Within HSE06 + SOC, electrons in Li2O2 [P-6m2] is found to have a Seebeck coefficient at 900 K (doping 1e+18 per cm³) of -710 μV/K, a Seebeck coefficient at 900 K (doping 1e+19 per cm³) of -512 μV/K, a Seebeck coefficient at 900 K (doping 1e+20 per cm³) of -318 μV/K and a Seebeck coefficient at 900 K (doping 1e+21 per cm³) of -151 μV/K. Electrons as charge carriers in half-Heusler NbRhSn was studied in r²SCAN + SOC (remark: The undoped crystal's own electrons and holes change the coefficient by 10 μV/K or more up to 10¹⁸ per cm³ at 900 K, and the second set's often at heavier doping and lower temperature too. Those values hang on the gap, and on giving electrons and holes the same relaxation time. HSE06 gives these bands a gap of 1.28 eV), where its Seebeck coefficient at 900 K (doping 1e+18 per cm³) equals -374 μV/K, its Seebeck coefficient at 900 K (doping 1e+19 per cm³) equals -395 μV/K, its Seebeck coefficient at 900 K (doping 1e+20 per cm³) equals -216 μV/K and its Seebeck coefficient at 900 K (doping 1e+21 per cm³) equals -92 μV/K. Within r²SCAN + SOC, electrons in Sr3Y2O6 [I4/mmm] is found to have a Seebeck coefficient at 900 K (doping 1e+18 per cm³) of -531 μV/K, a Seebeck coefficient at 900 K (doping 1e+19 per cm³) of -335 μV/K and a Seebeck coefficient at 900 K (doping 1e+20 per cm³) of -160 μV/K. Valence-band holes in triclinic I4 In1 Li1 O12 [P-1] was studied in HSE06 + SOC, where its Seebeck coefficient at 900 K (doping 1e+18 per cm³) equals 794 μV/K, its Seebeck coefficient at 900 K (doping 1e+19 per cm³) equals 595 μV/K, its Seebeck coefficient at 900 K (doping 1e+20 per cm³) equals 398 μV/K and its Seebeck coefficient at 900 K (doping 1e+21 per cm³) equals 205 μV/K. Electrons as charge carriers in monoclinic F2 O1 Sn2 [C2/m] was studied in HSE06 + SOC, where its Seebeck coefficient at 900 K (doping 1e+18 per cm³) equals -680 μV/K, its Seebeck coefficient at 900 K (doping 1e+19 per cm³) equals -482 μV/K, its Seebeck coefficient at 900 K (doping 1e+20 per cm³) equals -292 μV/K and its Seebeck coefficient at 900 K (doping 1e+21 per cm³) equals -133 μV/K. Within r²SCAN + SOC, electrons in Be4Si2O7(OH)2 [Cmc21] is found to have a Seebeck coefficient at 900 K (doping 1e+18 per cm³) of -554 μV/K, a Seebeck coefficient at 900 K (doping 1e+19 per cm³) of -357 μV/K and a Seebeck coefficient at 900 K (doping 1e+20 per cm³) of -172 μV/K. Within HSE06 + SOC, valence-band holes in cubic P1 Rh1 Se1 [P2_13] is found to have a Seebeck coefficient at 900 K (doping 1e+18 per cm³) of 715 μV/K, a Seebeck coefficient at 900 K (doping 1e+19 per cm³) of 517 μV/K, a Seebeck coefficient at 900 K (doping 1e+20 per cm³) of 321 μV/K and a Seebeck coefficient at 900 K (doping 1e+21 per cm³) of 143 μV/K. Electrons as charge carriers in triclinic selenium disulfide [P1] was studied in HSE06 + SOC, where its Seebeck coefficient at 900 K (doping 1e+18 per cm³) equals -687 μV/K, its Seebeck coefficient at 900 K (doping 1e+19 per cm³) equals -489 μV/K, its Seebeck coefficient at 900 K (doping 1e+20 per cm³) equals -298 μV/K and its Seebeck coefficient at 900 K (doping 1e+21 per cm³) equals -137 μV/K.